O at a subsurface interstitial site of Si-terminated IrSi(011), axes b < a < c, the most weakly bound atom of an adsorbed layer of 5.1 O atoms/nm² (4 per cell), with the others left on the surface, most stable site up to 2.15 Å deep by rev-vdW-DF2 (remark: the layer reconstructs the surface, and other reconstructions may be lower; a whole plane shifted sideways, so it may depend on the slab's size; metastable, as a structure with another adatom moved lies lower) => maximum displacement of a substrate atom due to all O atoms in the supercell 1.58 Å, elastic energy stored in the cell's host lattice by all its oxygen atoms 3.42 eV